| compound | space group | system | theory | result |
|---|---|---|---|---|
| monoclinic Na4Pt3TiO8 | C2/m | - | r2SCAN meta-GGA | E above hull 88 meV atom⁻¹; E_coh per atom 4.62 eV/atom; density ρ 7.30 g/cc; E_form (SOC) -1.577 eV/atom; cohesive energy E_c including the spin-orbit interaction 4.52 eV/atom |
| Pb0.125Ge0.875Se | Pnma | random solid solution | HSE06 hybrid DFT | calculated bandgap 1.44 eV |
| CdZnTe2 | R3m | Te vacancy, site 3a at 0 0 0.62 | HSE06 hybrid DFT | transition level (0/+2) above E_v 0.54 eV; transition level (0/+2) below E_c 1.15 eV; transition level (-2/0) above E_v 1.67 eV; transition level (-2/0) below E_c 0.01 eV |
| cubic Ba4TiP4(100) surface | P-43n | 2 Ba termination above 2 P (out of Ba4P2), Ti, Ba4P2, 2 Ba, 2 P, 4 P, 2 Ba, 3 Ti, 2 Ba and 6 P, from the bulk band edges | r²SCAN+rVV10 | CBM depth below vacuum 1.13 eV |